Calculated properties

La5MgCo2 [Immm] by DFT (r2SCAN) → net spin moment 0.00 Bohr magnetons per atom
MgZrAu4 [C2/m] by DFT (r2SCAN) → interband contribution to ε2 at 3 eV 13, interband contribution to ε2 at 5 eV 11
Y2CrZnAs2O2 [P-4m2] by DFT (r2SCAN) → electric field gradient (EFG) Vzz at zinc nuclei 1.64 ×10²¹ V/m², EFG asymmetry (Zn) 0.00, magnitude of e²qQ/h at the Zn site 4.82 MHz, highest pure quadrupole resonance frequency of zinc 1.45 MHz, electric field gradient (EFG) Vzz at arsenic nuclei 5.84 ×10²¹ V/m², EFG asymmetry (As) 0.00
LiCoAsO4 [Pnma] by r²SCAN+U → number of electrons in occupied 2p states per O atom 5.1, normalized first moment of the occupied O 2p projected density of states about the VBM -3.57 eV
Hf2S [P-3m1] by DFT (r2SCAN) → abs. cross section per particle volume (small sphere in water, 400–700 nm) 13 μm²/μm³, abs. cross section per particle volume (small sphere in water, 700–1350 nm) 5.0 μm²/μm³
TiNiRhPt [Pmmm] by DFT (r2SCAN) → net spin moment 0.17 Bohr magnetons per atom
HfPtCu [I4mm] by DFT (r2SCAN) → G 69.5 GPa, elastic modulus 185 GPa, Poisson's ratio ν 0.33, ρ 15 g cm⁻³, bulk modulus (K) 180 GPa, Ranganathan–Ostoja-Starzewski anisotropy index 1.1
Rb4PbU3O12 [Im-3m] by DFT (r2SCAN) → electric field gradient (EFG) Vzz at rubidium nuclei 2.66 ×10²¹ V/m², EFG asymmetry (Rb) 0.00, magnitude of e²qQ/h at the Rb site 8.59 MHz, highest pure quadrupole resonance frequency of rubidium 4.29 MHz, electric field gradient (EFG) Vzz at lead nuclei 0.00 ×10²¹ V/m², electric field gradient (EFG) Vzz at uranium nuclei 35.1 ×10²¹ V/m²